rev-vdW-DF2 gives AlH(CH3)2 adsorbed on Al/Rh-terminated RhAl(110) precovered with 3.0 PF3 per nm² (1.01 nm² cell) a shortest bond from adsorbate Al to surface Rh of 2.55 Å, a shortest bond from adsorbate Al to surface Al of 3.06 Å, a shortest bond from adsorbate H to surface Rh of 1.65 Å, a Al-C bond length within the adsorbate of 1.98 Å and a Al-H bond length within the adsorbate of 2.01 Å.